HSE06 with spin–orbit coupling predicts that Sn for Si in plane 3 (site 1, with 4 Si as neighbours) at a contact of amorphous Mo0.33Si0.67 on Si, sample 3 has an energy change on segregation from the bulk of 0.21 eV and a change in n-type Schottky barrier height of -0.087 eV.

HSE06 with spin–orbit coupling gives C-doped a-Ti0.50Si0.50/Si contact sample 7 (dopant on Si site 4, layer 2, coordination: 1 Ti + 4 Si) an energy change on segregation from the bulk of 0.31 eV and a change in n-type Schottky barrier height of 0.137 eV.

HSE06 with spin–orbit coupling gives a-Ti0.50Si0.50/Si interface model 1 with B_Si in plane 4 (site 1, 4 Si in the first shell) an energy change on segregation from the bulk of -1.09 eV and a change in n-type Schottky barrier height of 0.620 eV.

HSE06 with spin–orbit coupling predicts that the P_Si defect with 4 Ti and 3 Si in its coordination shell at site 6 in plane 1 of the Si/a-Ti0.50Si0.50 junction (wide sample 4) has an energy change on segregation from the bulk of -0.95 eV and a change in n-type Schottky barrier height of 0.006 eV.